Calculated properties

We ran DFT-PBEsol on a (001)-oriented surface of CuAuPd3 (space group C2/c) (film thickness 4.5 Å) and found that its density of states within about 0.2 eV of the Fermi energy is 1.555 states/eV per atom.
When GaCoGe (space group F-43m) is calculated with DFT-PBEsol, the bulk modulus B is 140 GPa.
We ran DFT-HSE06 on the (110) surface of Sc2RuNi (space group Fm-3m) (4.4 Å film) (remark: doubtful: it includes the strain energy of another functional's geometry) and found that its surface energy is 1.71 J/m^2.
We ran DFT-PBEsol on Zn2Au3AgMg2Sr2 (space group C2) and found that its atomic volume is 21.8 A^3/atom.